{"formula": "oxygen vacancy (V_O) close to the interface of arsenic-terminated GaAs(001) with Al2O3", "case": "a-Al2O3 region, 1.8 Å from interface 1 (top face of As-terminated GaAs(001) facing Al2O3), 3-fold coordinated to Al", "xc": "HSE06", "remark": "one site in one model; shallow levels aren't counted", "q (E_VBM ≤ E_F ≤ E_CBM, GaAs) [e]": 0.00}